amorphous GeSe2, one CO2 molecule, at one cell's bottleneck, centred 2.28 Å from the nearest atom of the undisturbed glass, closest contact O to Se 3.00 Å by r²SCAN+rVV10 (remark: a learned potential made the glass) → length of the hop over the barrier 2.6 Å, largest net move of an atom of the glass in the hop over the barrier 0.4 Å, barrier of that single hop from its shallower side (at coarser settings) 0.14 eV, barrier of that single hop from its deeper side (at coarser settings) 0.27 eV